First-principles data

formula; space group; case; method; remark; result; experiment
α-krypton(II) fluoride; -; at a pressure of 2 GPa; HSE06+BSE; -; "binding energy of the first direct exciton 4.277 eV; lowest bright exciton energy 4.572 eV"; -
monoclinic intermetallic Sc2Ag2AlIn; Pm, no. 6; -; DFT (r2SCAN); -; "lattice constant a 4.622 Å; lattice constant b 3.213 Å; lattice parameter c 4.628 Å; ρ_calc 6.239 g cm⁻³; ⟨dNN⟩ 2.813 Å; mean nearest-neighbour (NN) distance of indium for a coordination number of 3 2.671 Å"; -
orthorhombic intermetallic HfTa2W3; Cmm2, no. 35; -; DFT (r2SCAN); -; V/N 17 Å^3/atom; -
trigonal cesium iridium sulfide (CsIrS2); P-3m1, no. 164; -; SevenNet-l3i5 (machine-learned potential); -; softest optical mode frequency at q = 0 (negative if unstable) 46.99 cm^-1; -
rhombohedral O8 Sb2 Sr3; R-3m, no. 166; -; DFT (r2SCAN); -; conduction-band effective mass 0.41 m_e; -
rhombohedral VS2 (vanadium(IV) sulfide); R-3m, no. 166; (0001)-plane biaxial strain: -0.8%; DFT (LDA); -; net spin moment 0.0 μB/atom; -
orthorhombic As3 Ga1 In4 P2; Imm2, no. 44; (001) in-plane biaxial strain of +3%, no out-of-plane cell relaxation; hybrid DFT (HSE06); -; "calculated smallest direct gap 0.449 eV; E(ε) − E(0) 19.76 meV atom⁻¹; direction-averaged in-plane stress σip (positive for tension) 3.772 GPa"; -
LaZn3Si; P4mm; -; DFT (r2SCAN); -; ρλ figure of merit for c-axis transport 19.63 10⁻¹⁶ Ω m²; -
rhombohedral V2S3 (divanadium trisulfide); R-3c, no. 167; at a pressure of 4 GPa; DFT (PBEsol); -; V/N 15 Å^3/atom; -
orthorhombic molybdenum monoboride; -; -; rev-vdW-DF2; without LO-TO splitting; highest phonon wavenumber at q = 0 (without LO–TO splitting) 669 cm^-1; -
Ti2Ag5Au; Cmmm; -; hybrid DFT (HSE06); doubtful: the cell and its end members may not have kept one structure; formation energy referenced to the I4/mmm phases of TiAu3 and TiAg3 -56.12 meV atom⁻¹; -
Pd5GeSi4; P4/mmm; -; DFT (r2SCAN); -; "ρ_calc 8.201 g cm⁻³; ⟨dNN⟩ 2.594 Å; lattice constant a 2.979 Å; lattice parameter c 16.36 Å; mean distance between the Pd site and its first-shell neighbors 2.791 Å"; -
tetragonal K1 Li1 S1 Te4; I-4, no. 82; -; MS-B86bl; -; ΔEf -0.2 eV atom⁻¹; -
CaWO4; I41/amd; -; DFT (r2SCAN); -; "Hill-averaged shear modulus GH 29.55 GPa; polycrystalline Young's modulus (Hill) 79.06 GPa; structural energy difference relative to the I41/a form 57.23 meV atom⁻¹; VRH Poisson's ratio 0.338; polycrystalline longitudinal elastic wave velocity vl 4.792 km s⁻¹"; "CaWO4 (I41/a): shear modulus 37 GPa, Young's modulus 96 GPa; CaWO4 (tetragonal, I41/a): Poisson's ratio 0.299 (293 K, Hill average of single-crystal elastic constants), longitudinal speed of sound 4.616 km/s (293 K, Hill average of measured adiabatic single-crystal elastic constants)"
orthorhombic titanium ruthenium tungsten nitride (TiRuW2N4); Amm2, no. 38; -; r2SCAN+SOC; -; V/N 10 Å^3/atom; -
orthorhombic intermetallic MgRuGa; Pmmm, no. 47; -; hybrid DFT (HSE06); -; "average DOS within approximately ±0.2 eV of the Fermi level 0.324 states/eV per atom; ⟨vF⟩ 7.404 10⁵ m/s"; -
monoclinic Ga1 In3 S4 Te2; Cm, no. 8; -; hybrid DFT (HSE06); doubtful: it includes the strain energy of another functional's geometry; formation energy referenced to the I41md phases of Ga2S2Te and In2S2Te -0.263 meV atom⁻¹; -
tetragonal silver bismuth gallium telluride (Ag2BiGaTe4); I-4, no. 82; -; hybrid DFT (HSE06); -; softest optical mode frequency at q = 0 (negative if unstable) 26.17 cm^-1; -
orthorhombic Lu2 S2 Te1; Immm, no. 71; -; LC-ωPBE; -; calculated band gap 6.9 eV; -
rutile iridium(IV) oxide; -; under uniaxial strain of +1.5% in the [001] direction; DFT (r2SCAN); -; electron-phonon resistivity at 300 K 9 micro-ohm cm; unstrained IrO2 (P42/mnm): resistivity 50 μΩ cm (300 K)
cubic rubidium potassium sodium antimonide (RbKNaSb); F-43m, no. 216; -; DFT (r2SCAN); -; hole effective mass (harmonic mean over directions) 0.408 m_e; -
trigonal strontium calcium oxide (Sr2CaO3); P-3m1, no. 164; -; SOGGA; -; conduction-band effective mass 0.51 m_e; -
cubic intermetallic HfZnCuAl; F-43m, no. 216; -; DFT (r2SCAN); -; electron-phonon resistivity at 300 K 22 micro-ohm cm; -
KLi2SbS4; I-42m; -; SevenNet-0 (machine-learned potential); -; "elastic stiffness constant C44 10.72 GPa; VRH Poisson's ratio 0.299; polycrystalline longitudinal elastic wave velocity vl 3.636 km s⁻¹; polycrystalline transverse sound velocity 1.946 km s⁻¹; elastic-constant Debye temperature TD 222.4 K"; -